First-principles data

## KDy(SO4)2·H2O (space group P21/c, No. 14)
DFT (r2SCAN) results
C11: 84.6 GPa
C12: 33.4 GPa
C13: 33.1 GPa
C22: 39.9 GPa
C23: 32.1 GPa
C33: 91.2 GPa